Calculated properties

water-solvated [Zr(C3H7NO2)(OH)4(H2O)] complex, distorted octahedral, singlet, ligand bound by 1 carboxyl O, protonated at amine N; ligand, in any protonation state: β-alaninate; B3LYP-D4/C-PCM with no outer waters; d(Zr–O_carboxyl): 2.201 Å; shortest distance from Zr to a coordinated hydroxide oxygen: 2.027 Å; maximum Zr–OH bond distance: 2.111 Å; Zr–O distance to the aqua ligand: 2.375 Å